DFT results

Formula, Case, Theory, Remark, "log10 of the equilibrium fractional coverage by the intact molecule at 250 °C, ignoring reactions"
a-SiO2 with a surface OH coverage of 4.1 per nm², "dicarbonyl(cyclopentadienyl)(ethyl)ruthenium adsorbed on a full inhibitor layer of (dimethylamino)trimethylsilane (bound by SiMe3(NMe2) + H* → SiC3H9* + C2H7N; 2.8 per nm²), 1.45 nm² supercell, gas pressure 10 Pa", transition-state theory on rev-vdW-DF2//r²SCAN+rVV10, not checked against measurements; one patch of a glass that a learned potential made; the slab has a lower form; with estimated vibrations, -10.2